Sc4SBr6 (Pbam, #55) by r2SCAN+rVV10 → plasma energy 1.94 eV, rms electron group velocity at E_F 3.62 ×10⁵ m/s, bulk resistivity × electron mean free path 51.3 ×10⁻¹⁶ Ω m², minimum plasma energy ħω_p 0.13 eV, maximum plasma frequency 3.36 eV, resistivity scaling figure of merit ρλ for the best axis 17.2 ×10⁻¹⁶ Ω m²
yttrium palladium phosphide YPd4P2 (Pnma, #62) by r2SCAN meta-GGA → plasma energy 2.84 eV, rms electron group velocity at E_F 4.06 ×10⁵ m/s, bulk resistivity × electron mean free path 26.2 ×10⁻¹⁶ Ω m², minimum plasma energy ħω_p 1.12 eV, maximum plasma frequency 4.03 eV, resistivity scaling figure of merit ρλ for the best axis 13.7 ×10⁻¹⁶ Ω m²
YZr2Rh intermetallic (P4mm, #99) by r2SCAN meta-GGA → plasma energy 3.75 eV, rms electron group velocity at E_F 3.63 ×10⁵ m/s, bulk resistivity × electron mean free path 13.4 ×10⁻¹⁶ Ω m², minimum plasma energy ħω_p 3.13 eV, maximum plasma frequency 4.02 eV, resistivity scaling figure of merit ρλ for the best axis 12.0 ×10⁻¹⁶ Ω m²
MnSi4P4 (P1, #1) by r2SCAN meta-GGA → plasma energy 1.72 eV, rms electron group velocity at E_F 3.23 ×10⁵ m/s, bulk resistivity × electron mean free path 58.4 ×10⁻¹⁶ Ω m², minimum plasma energy ħω_p 1.45 eV, maximum plasma frequency 2.04 eV, resistivity scaling figure of merit ρλ for the best axis 42.5 ×10⁻¹⁶ Ω m²
CrIrSe4 (P21/c) by r2SCAN meta-GGA → plasma energy 2.32 eV, rms electron group velocity at E_F 3.16 ×10⁵ m/s, bulk resistivity × electron mean free path 31.4 ×10⁻¹⁶ Ω m², minimum plasma energy ħω_p 2.02 eV, maximum plasma frequency 2.62 eV, resistivity scaling figure of merit ρλ for the best axis 27.4 ×10⁻¹⁶ Ω m²
InGaSn6 intermetallic (P4/mmm, #123) by r2SCAN meta-GGA → plasma energy 8.93 eV, rms electron group velocity at E_F 12.7 ×10⁵ m/s, bulk resistivity × electron mean free path 8.19 ×10⁻¹⁶ Ω m², minimum plasma energy ħω_p 8.89 eV, maximum plasma frequency 8.96 eV, resistivity scaling figure of merit ρλ for the best axis 8.01 ×10⁻¹⁶ Ω m²
NbBi2 (I4/mcm) by r2SCAN+rVV10 → plasma energy 3.66 eV, rms electron group velocity at E_F 4.38 ×10⁵ m/s, bulk resistivity × electron mean free path 17.5 ×10⁻¹⁶ Ω m², minimum plasma energy ħω_p 2.98 eV, maximum plasma frequency 4.74 eV, resistivity scaling figure of merit ρλ for the best axis 11.1 ×10⁻¹⁶ Ω m²
TaNb3In (C2/m) by r2SCAN meta-GGA → plasma energy 3.26 eV, rms electron group velocity at E_F 2.75 ×10⁵ m/s, bulk resistivity × electron mean free path 13.9 ×10⁻¹⁶ Ω m², minimum plasma energy ħω_p 3.07 eV, maximum plasma frequency 3.51 eV, resistivity scaling figure of merit ρλ for the best axis 11.8 ×10⁻¹⁶ Ω m²
tetragonal palladium monoxide (P42/mmc, #131) by r2SCAN meta-GGA → plasma energy 1.40 eV, rms electron group velocity at E_F 2.37 ×10⁵ m/s, bulk resistivity × electron mean free path 65.7 ×10⁻¹⁶ Ω m², minimum plasma energy ħω_p 1.11 eV, maximum plasma frequency 1.52 eV, resistivity scaling figure of merit ρλ for the best axis 58.2 ×10⁻¹⁶ Ω m²
Mg2TiPd9 intermetallic (P4/mmm, #123) by r2SCAN meta-GGA → plasma energy 4.29 eV, rms electron group velocity at E_F 3.55 ×10⁵ m/s, bulk resistivity × electron mean free path 11.5 ×10⁻¹⁶ Ω m², minimum plasma energy ħω_p 3.24 eV, maximum plasma frequency 4.72 eV, resistivity scaling figure of merit ρλ for the best axis 9.97 ×10⁻¹⁶ Ω m²
V2CoNi6 (Fmmm) by r2SCAN meta-GGA → plasma energy 2.56 eV, rms electron group velocity at E_F 1.97 ×10⁵ m/s, bulk resistivity × electron mean free path 16.6 ×10⁻¹⁶ Ω m², minimum plasma energy ħω_p 1.74 eV, maximum plasma frequency 2.97 eV, resistivity scaling figure of merit ρλ for the best axis 12.6 ×10⁻¹⁶ Ω m²
Sr3Pt2Sn3 intermetallic (C2/m, #12) by r2SCAN meta-GGA → plasma energy 3.28 eV, rms electron group velocity at E_F 4.85 ×10⁵ m/s, bulk resistivity × electron mean free path 24.0 ×10⁻¹⁶ Ω m², minimum plasma energy ħω_p 2.63 eV, maximum plasma frequency 3.61 eV, resistivity scaling figure of merit ρλ for the best axis 19.3 ×10⁻¹⁶ Ω m²
calcium nickel arsenide Ca3Ni6As5 (Pmmn, #59) by r2SCAN meta-GGA → plasma energy 2.89 eV, rms electron group velocity at E_F 2.80 ×10⁵ m/s, bulk resistivity × electron mean free path 18.1 ×10⁻¹⁶ Ω m², minimum plasma energy ħω_p 2.09 eV, maximum plasma frequency 3.87 eV, resistivity scaling figure of merit ρλ for the best axis 10.7 ×10⁻¹⁶ Ω m²
NiPtZn intermetallic (C2/m, #12) by r2SCAN meta-GGA → plasma energy 5.16 eV, rms electron group velocity at E_F 5.12 ×10⁵ m/s, bulk resistivity × electron mean free path 11.9 ×10⁻¹⁶ Ω m², minimum plasma energy ħω_p 4.66 eV, maximum plasma frequency 5.62 eV, resistivity scaling figure of merit ρλ for the best axis 11.1 ×10⁻¹⁶ Ω m²
ScMoMn4 intermetallic (F-43m, #216) by r2SCAN meta-GGA → plasma energy 1.67 eV, rms electron group velocity at E_F 1.32 ×10⁵ m/s, bulk resistivity × electron mean free path 24.9 ×10⁻¹⁶ Ω m²
A15 RhNb3 by r2SCAN meta-GGA → plasma energy 3.78 eV, rms electron group velocity at E_F 4.14 ×10⁵ m/s, bulk resistivity × electron mean free path 15.0 ×10⁻¹⁶ Ω m²